{"formula": "the gas-phase dissociative electron attachment e⁻ + As(iPr)Cl2 → As(iPr)Cl⁻ + Cl", "xc": "PBE0-D3(BJ)//ωB97X-D3(BJ)", "remark": "not checked against measurements", "thermochemical threshold at 0 K [eV]": 2.11}
{"formula": "the gas-phase dissociative electron attachment e⁻ + Ta(NMe2)5 → Ta(NMe2)4⁻ + NMe2", "xc": "B2GP-PLYP-D3(BJ)//ωB97X-D3(BJ)", "remark": "not checked against measurements", "thermochemical threshold at 0 K [eV]": 3.36}
{"formula": "gas-phase dissociative ionization e⁻ + MoOCl(NEt2) → MoO(NEt2) + Cl⁺ + 2 e⁻", "xc": "r2SCAN-D4//ωB97X-D3(BJ)", "remark": "not checked against measurements; a ground state's spin is unsure", "thermochemical threshold at 0 K [eV]": 17.48}
{"formula": "dissociative ionization of gaseous Ru(NH₂)₂ by electron impact to give Ru(NH₂) + NH₂⁺ + 2 e⁻", "xc": "PBE0-D3(BJ)//ωB97X-D3(BJ)", "remark": "not checked against measurements; a ground state's spin is unsure", "thermochemical threshold at 0 K [eV]": 14.20}
{"formula": "the gas-phase dissociative electron attachment e⁻ + ZnMe(NEt2) → ZnMe + NEt2⁻", "xc": "r2SCAN-D4//ωB97X-D3(BJ)", "remark": "not checked against measurements", "thermochemical threshold at 0 K [eV]": 2.28}
{"formula": "ZrI₃ + I⁻ channel of DEA to gaseous ZrI₄", "xc": "B2GP-PLYP-D3(BJ)//ωB97X-D3(BJ)", "remark": "not checked against measurements", "thermochemical threshold at 0 K [eV]": 0.72}
{"formula": "the gas-phase ion-pair formation e⁻ + Ni(CO)3(CNMe) → Ni(CO)3⁺ + CNMe⁻ (as loosely held pieces) + e⁻", "case": "CNMe: methyl isocyanide", "xc": "ωB97M-V//ωB97X-D3(BJ)", "remark": "not checked against measurements; far from the other functionals; the double hybrid and the other functionals disagree", "thermochemical threshold at 0 K [eV]": 8.90}
{"formula": "reaction TiFCl₃(g) + e⁻ → TiFCl₂⁺(g) + Cl(g) + 2e⁻", "xc": "B2GP-PLYP-D3(BJ)//ωB97X-D3(BJ)", "remark": "not checked against measurements", "thermochemical threshold at 0 K [eV]": 12.97}
{"formula": "reaction GeCl₂(OH)₂(g) + e⁻ → GeCl(OH)₂⁺(g) + Cl(g) + 2e⁻", "xc": "PBE0-D3(BJ)//ωB97X-D3(BJ)", "remark": "not checked against measurements", "thermochemical threshold at 0 K [eV]": 11.94}
{"formula": "O-loss channel forming SbOBr⁻ in DEA to gaseous SbO₂Br", "xc": "PBE0-D3(BJ)//ωB97X-D3(BJ)", "remark": "not checked against measurements", "thermochemical threshold at 0 K [eV]": 0.09}
{"formula": "process CuFCl(g) + e⁻ → CuF(g) + Cl⁺(g) + 2e⁻", "xc": "ωB97M-V//ωB97X-D3(BJ)", "remark": "not checked against measurements; the double hybrid and the other functionals disagree", "thermochemical threshold at 0 K [eV]": 15.88}
{"formula": "the gas-phase dissociative electron attachment e⁻ + SiBr(NMe2) → SiBr⁻ + NMe2", "xc": "B2GP-PLYP-D3(BJ)//ωB97X-D3(BJ)", "remark": "not checked against measurements", "thermochemical threshold at 0 K [eV]": 2.72}
{"formula": "CoI + O⁻ channel of DEA to gaseous CoOI", "xc": "B2GP-PLYP-D3(BJ)//ωB97X-D3(BJ)", "remark": "not checked against measurements", "thermochemical threshold at 0 K [eV]": 2.67}
{"formula": "the gas-phase dissociative ionization e⁻ + ZrCl(OH) → ZrCl⁺ + OH + 2 e⁻", "xc": "PBE0-D3(BJ)//ωB97X-D3(BJ)", "remark": "not checked against measurements; a ground state's spin is unsure", "thermochemical threshold at 0 K [eV]": 12.13}
{"formula": "gas-phase ion-pair formation e⁻ + Se(NH2)(OiPr) → Se(OiPr)⁺ + NH2⁻ + e⁻", "xc": "PBE0-D3(BJ)//ωB97X-D3(BJ)", "remark": "not checked against measurements", "thermochemical threshold at 0 K [eV]": 10.31}
{"formula": "gas-phase dissociative ionization e⁻ + AlCl3(py) → AlCl2(py) + Cl⁺ + 2 e⁻", "case": "py: pyridine", "xc": "B2GP-PLYP-D3(BJ)//ωB97X-D3(BJ)", "remark": "not checked against measurements", "thermochemical threshold at 0 K [eV]": 18.22}
{"formula": "gas-phase dissociative ionization e⁻ + Rh(MeCp)(CO) → Rh(CO)⁺ + MeCp + 2 e⁻", "xc": "B2GP-PLYP-D3(BJ)//ωB97X-D3(BJ)", "remark": "not checked against measurements; a ground state's spin is unsure", "thermochemical threshold at 0 K [eV]": 11.19}
{"formula": "gas-phase dissociative electron attachment e⁻ + BMe3(NH3) → BMe2(NH3) + CH3⁻", "xc": "CCSD(T)//ωB97X-D3(BJ)", "remark": "not checked against measurements", "thermochemical threshold at 0 K [eV]": 4.09}
{"formula": "gas-phase reaction e + W(NH₃) → NH₃⁺ + W + 2e", "xc": "r2SCAN-D4//ωB97X-D3(BJ)", "remark": "not checked against measurements; a ground state's spin is unsure", "thermochemical threshold at 0 K [eV]": 10.55}
{"formula": "Cl-loss channel forming Ge(NH₂)₃⁻ in DEA to gaseous GeCl(NH₂)₃", "xc": "ωB97M-V//ωB97X-D3(BJ)", "remark": "not checked against measurements", "thermochemical threshold at 0 K [eV]": 2.74}
{"formula": "the gas-phase dissociative ionization e⁻ + SnMe2(OMe) → SnMe(OMe)⁺ + CH3 + 2 e⁻", "xc": "ωB97M-V//ωB97X-D3(BJ)", "remark": "not checked against measurements", "thermochemical threshold at 0 K [eV]": 9.34}
{"formula": "gas-phase dissociative electron attachment e⁻ + SiMe3Cl → SiMe3⁻ + Cl", "xc": "r2SCAN-D4//ωB97X-D3(BJ)", "remark": "not checked against measurements", "thermochemical threshold at 0 K [eV]": 4.26}
{"formula": "gas-phase dissociative electron attachment e⁻ + i-C3F7OCH3 → CH3OC(CF3)2⁻ + F", "case": "parent molecule: heptafluoroisopropyl methyl ether", "xc": "PBE0-D3(BJ)//ωB97X-D3(BJ)", "remark": "not checked against measurements", "thermochemical threshold at 0 K [eV]": 2.50}
{"formula": "ion-pair production in the gas phase (e + WFCl → WF⁺ + Cl⁻ + e)", "xc": "ωB97M-V//ωB97X-D3(BJ)", "remark": "not checked against measurements; a ground state's spin is unsure", "thermochemical threshold at 0 K [eV]": 9.45}